First-principles data

| compound | space group | case | theory | isotropic ¹³C hyperfine coupling a [MHz] | axial ¹³C hyperfine coupling b (A∥ = a + 2b) [MHz] | net spin on the atom (in its Voronoi cell) [electrons] | net s spin on the atom (in its PAW sphere) [electrons] | net p spin on the atom (in its PAW sphere) [electrons] |
|---|---|---|---|---|---|---|---|---|
| cubic carbon (C) | Fd-3m | Al substitutional next to an O substitutional (Al_{C}–O_{C}), charge -2, spin 1/2, about C1 symmetry, nucleus: C with 1 O at 1.29 Å and 3 C at 1.50 to 1.53 Å, 3.0 Å from the atom with the most spin | HSE06 | 26.9 | 4.49 | 0.029 | 0.004 | 0.017 |